Calculated properties

[r2SCAN meta-GGA] cubic RhRuPuLi in F-43m, No. 216: ε′(633 nm) = 15, imaginary part of the dielectric constant at a wavelength of 633 nm = 31
[r2SCAN meta-GGA] CaLaMg2 in P4/mmm: nearest-neighbour bond length d(Ca–Mg) = 3.45 Å, nearest-neighbour bond length d(La–Mg) = 3.46 Å
[r2SCAN+rVV10] monoclinic PaMn2Tl3Te6 in C2/m, No. 12: 5f orbital population per Pa atom (occupied states) = 1.7, normalized first moment of the occupied Pa 5f projected density of states about the VBM = -1.13 eV, 5s orbital population per Te atom (occupied states) = 1.7, normalized first moment of the occupied Te 5s projected density of states about the VBM = -10.81 eV, 5p orbital population per Te atom (occupied states) = 4.5, normalized first moment of the occupied Te 5p projected density of states about the VBM = -2.33 eV
[r2SCAN+rVV10] monoclinic C14H15NO3 in P21, No. 4: bulk modulus = 12 GPa
[r2SCAN meta-GGA] monoclinic SnInY2 in P21/m, No. 11: DOS at the Fermi level (SOC included) = 0.68 per eV per atom
[r2SCAN+U] Ba2CaMnFe2F14 in C2/c: zz component of the Fe electric-field-gradient tensor in its principal axis system = -2.61 ×10²¹ V/m², (V_xx − V_yy)/V_zz at the Fe site = 0.91
[r2SCAN+rVV10] triclinic TcHBrCl6 in P1, No. 1: electron effective mass m* = 16.00 m₀
[r2SCAN meta-GGA] orthorhombic PtNi2Y2 in Immm, No. 71: elastic tensor component C11 = 185 GPa, elastic tensor component C12 = 127 GPa, elastic tensor component C13 = 80.1 GPa, elastic tensor component C22 = 150 GPa, elastic tensor component C23 = 100 GPa, elastic tensor component C33 = 153 GPa